Calculated properties

Calculations on rutile ZnF2 (space group P42/mnm) with r2SCAN yield a static dielectric constant of 7.5. With PBE, we obtain for beta-germanium(IV) nitride an elastic Debye temperature of 559.9 K.